Task: estimate the DFT-HSE06 result for a dangling-bond center P2O≡In• near the interface between Al2O3 and an In-terminated InP(001) substrate (within InP at 0.3 Å from interface 2, formed by Al2O3 and the lower InP(001) surface ending in a cation plane) (remark: one site in one model; shallow levels aren't counted; the defect moves or rebonds away from this site).
Answer: charge state stable throughout the band gap of InP 1 e